Simulation summary

With PBEsol on HSE06 geometries, we obtain for a substitutional Co dopant in Si-I (charge 0, spin 1/2, about C3v symmetry, nucleus: Co with 4 Si at 2.31 to 2.33 Å, part of the defect and with the most spin) (remark: transition-metal guests' couplings missed their lab check; not fully relaxed; another electronic state than HSE06's; may be spin-contaminated; the orbital term is left out, and may be large) an isotropic HFC a_iso for cobalt-59 of -20.4 MHz and an anisotropic ⁵⁹Co hyperfine parameter b (A∥ = a + 2b) of 76.4 MHz. Calculations on H2 adsorbed on a full inhibitor layer of aniline (bound by aniline → C6H6N* + ½ H2; 4.5 per nm²) on bare (100) face of TiN (1.78 nm² periodic slab model) with RPBE//r²SCAN+rVV10 (remark: r2SCAN+rVV10 missed its lab check on layers' densities and losses) yield an adsorption energy for molecular (undissociated) adsorption, negative if favorable of 0.23 eV. Calculations on the band of the Si-O stretch of OH bonded to Si (mixed with the motion of the slab's own bonds; the higher in wavenumber of 2 such; 2 modes per cell) at the reacting site after the step O-H* + SiMe2(NMe2)2 → O-SiMe(NMe2)2* + CH4 on amorphous SiO2 with 4.1 OH/nm² (slab model with a cell area of 1.5 nm²) with rev-vdW-DF2 (remark: one small patch, and a learned potential made the glass; the product may have lower forms) yield an average length of the bonds undergoing the stretching vibration of 1.616 Å. With ωB97M-V//ωB97X-D3(BJ), we obtain for the gas-phase dissociation RhCp(C2Me2)(CO)⁺ → RhCp(CO)⁺ + MeC≡CMe (C2Me2: 2-butyne) (remark: not checked against measurements) an energy of dissociation at 0 K of 1.82 eV.